Computed values

We ran PBEsol on C54 titanium disilicide (001) (10.6 Å thin film) and found that its density of states within about 0.2 eV of the Fermi level is 0.582 states/eV per atom.
We ran LDA on NbMoSe4 in Cm, monoclinic and found that its density of states within about 0.2 eV of the Fermi level is 0.602 states/eV per atom.
When rhodium (311) (9.1 Å thin film) is calculated with r²SCAN+rVV10, the density of states within about 0.2 eV of the Fermi level is 1.419 states/eV per atom.
We ran PBEsol on a film with its surfaces parallel to the (100) planes of AgCu2Sn (around 9 Å in thickness, indices relative to the ordered structure's axes, outermost Sn exchanged for Al) and found that its density of states within about 0.2 eV of the Fermi level is 0.375 states/eV per atom.
We ran LDA on AuCuSn2 (010) in Pnnm, orthorhombic (7.2 Å thin film) and found that its density of states within about 0.2 eV of the Fermi level is 0.523 states/eV per atom.
We ran PBEsol on PdNiGeSi in Pmm2, orthorhombic and found that its density of states within about 0.2 eV of the Fermi level is 0.316 states/eV per atom and its mean Fermi velocity is 6.107 10⁵ m/s.
We ran PBE on LiYAlSi2 (100) in Imm2, orthorhombic (8.1 Å thin film) (remark: doubtful) and found that its density of states within about 0.2 eV of the Fermi level is 0.310 states/eV per atom.
When C11b Cr2Al in I4/mmm is calculated with PBEsol, the density of states within about 0.2 eV of the Fermi level is 0.853 states/eV per atom and the mean Fermi velocity is 2.746 10⁵ m/s.
We ran PBE on PdNiSi2 in Pmn21, orthorhombic and found that its density of states within about 0.2 eV of the Fermi level is 0.290 states/eV per atom.
We ran PBE on HgLi3 (110) in Fm-3m, cubic (9.2 Å thin film) and found that its density of states within about 0.2 eV of the Fermi level is 0.503 states/eV per atom.
We ran r²SCAN+rVV10 on CuIn4 (110) in Ccce, orthorhombic (11.0 Å thin film) and found that its density of states within about 0.2 eV of the Fermi level is 0.361 states/eV per atom.
When L12 VPt3 (111) (4.5 Å thin film) is calculated with PBE, the density of states within about 0.2 eV of the Fermi level is 0.994 states/eV per atom, the spin polarisation near the Fermi level is 31.44 % and the largest spin moment on one atom is 0.526 μB.
When the (110) surface of Hf2Au in I4/mmm (4.5 Å film) is calculated with PBE, the density of states within about 0.2 eV of the Fermi level is 1.575 states/eV per atom.
We ran PBE on copper (110) (8.8 Å thin film) (remark: doubtful) and found that its density of states within about 0.2 eV of the Fermi level is 0.318 states/eV per atom.
When the (010) surface of PtPd3Ni2Si3 in Amm2 (21.2 Å film) is calculated with PBEsol, the density of states within about 0.2 eV of the Fermi level is 0.272 states/eV per atom.
When CoNiB2 (010) in Amm2, orthorhombic (7.3 Å thin film) is calculated with LDA, the density of states within about 0.2 eV of the Fermi level is 0.604 states/eV per atom.